Calculated properties

Sr2Na4Se3S (space group Cm) | HSE | computed energy band gap: 3.51 eV
Ca4Ag4BiSb3 (space group Pm) | r²SCAN+D3(BJ)-ATM (remark: doubtful: the gap is so narrow that the bands may be crossed or inverted) | computed energy band gap: 0.13 eV
Nb2Fe (space group I4/mmm), (100) surface plane, 4.7 Å film | HSE | computed energy band gap: 0.00 eV
Cu2HfS3 (space group P21/m), (010) surface plane, 3.6 Å film | HISS | computed energy band gap: 2.57 eV
Mg2Cd2ZnS5 (space group Imm2), (100) surface plane, 6.0 Å film | HSE12s+SOC | computed energy band gap: 3.20 eV
RaAs2O6 (space group P-31m), (10-11) surface plane, 7.0 Å film | GGA-PBEsol | computed energy band gap: 3.16 eV
YFBr2 (space group P63/mmc), sheet, 1 layer | N12 | computed energy band gap: 3.91 eV
ordered NbW0.2Mo0.8 (space group P4/mmm), (101) surface plane, 9.4 Å film | rev-vdW-DF2 | computed energy band gap: 0.00 eV
MgZrPtAg (space group F-43m), (110) surface plane, 9.3 Å film | HSE12s | computed energy band gap: 0.00 eV
TiV2WN2 (space group Imm2), (010) surface, 8.4 Å film | HSE | computed energy band gap: 0.00 eV
CaCo2Si2, (100) film, about 10 Å thick, with Pd for the outermost Co | MS0 | computed energy band gap: 0.00 eV
CsAgBiCl6 (space group C2) | HSEsol | computed energy band gap: 0.00 eV
BeZn2S3 (space group Imm2), (010) surface plane, 21.9 Å film | HSE | computed energy band gap: 4.03 eV
HfRuPtSi2 (space group I-4m2), (100) surface plane, 7.9 Å film | HSE | computed energy band gap: 0.00 eV
FePd8Ni2 (space group C2/m) | HSE | computed energy band gap: 0.00 eV
CsCuF3 (space group P4/mbm), (101) surface plane, 11.7 Å film | GGA-PBEsol | computed energy band gap: 0.00 eV
ThCd2 (space group P6/mmm), (10-11) surface plane, 8.0 Å film | HSE | computed energy band gap: 0.00 eV
hexagonal La2O3 (space group P-3m1), (10-11) surface plane, 8.9 Å film | TASK (remark: doubtful: the result may have an error that comes from the set-up or the analysis) | computed energy band gap: 1.68 eV [observed: bulk La2O3 (P-3m1): band gap 6.0 eV]
InGa3TeSe3 (space group Cm), atomically thin sheet, 2 layers | HISS | computed energy band gap: 2.02 eV
CoSn4 (space group Ccce) | r²SCAN | computed energy band gap: 0.00 eV
Ti5VPd3 (space group Fmm2) | HSEsol | computed energy band gap: 0.00 eV
HgCd2SSe2 (space group P1) | HSE | computed energy band gap: 1.04 eV
Hf2Nb2Zn (space group I4/mmm), (110) surface plane, 4.7 Å film | HSE | computed energy band gap: 0.00 eV
MgSc4AgZn2 (space group R-3m), (11-20) surface plane, 9.6 Å film | r²SCAN | computed energy band gap: 0.00 eV
TlCdFBr2 (space group P21/m), atomically thin sheet, 1 layer | rev-vdW-DF2 | computed energy band gap: 3.17 eV
HgSnSe (space group P3m1), (11-20) surface plane, 10.3 Å film | r²SCAN | computed energy band gap: 1.03 eV
NbNiSi2 (space group P4/nmm), (100) surface plane, 8.9 Å film | HSE | computed energy band gap: 0.00 eV
FeF2, film, in (001) orientation,, about 10 Å thick | HSE (remark: not the ground state) | computed energy band gap: 3.28 eV
TaRh2 (space group Cmcm), (001) surface plane, 5.8 Å film | HSE | computed energy band gap: 0.00 eV
PtZnIn (space group F-43m) | HSE12s+SOC | computed energy band gap: 0.00 eV
AuCu4 (space group I4/mmm), (110) surface, 5.8 Å film | HSE | computed energy band gap: 0.00 eV
In2GaTe3 (space group C2/m), (100) surface plane, 12.8 Å film | LDA | computed energy band gap: 0.00 eV